ZnInGaO4 (IGZO) (space group R3m, rhombohedral), titanium-for-gallium substitution (Ti(Ga)), ordered model, q = +1, n_def = 1×10²⁰ cm⁻³, T = 300 K, BTE-RTA without phonon-carrier scattering
functional: r2SCAN + T-matrix and Boltzmann transport
remark: this method missed its lab check on dopants that give free carriers; the defect's scattering is probably a little low; the real, disordered material conducts heat much less well
phonon mean free path at 50% cumulative thermal conductivity: 160 nm